Within DFT-r2SCAN, neutral antisite Pt on the Zn sublattice in triclinic Mg5Pt4Zn4 (P-1) (26-atom cell) is found to have a mean outward shift of the defect site's first shell of neighbours of -0.008 Å and a largest shift of a host atom of 0.216 Å.
Within DFT-r2SCAN, neutral antisite Au on the In sublattice (site 5 of 6) in triclinic AgIn6Au5Sn3 (P1) (30-atom cell) (remark: doubtful: the result may have an error that comes from the set-up or the analysis) is found to have a mean outward shift of the defect site's first shell of neighbours of -0.042 Å.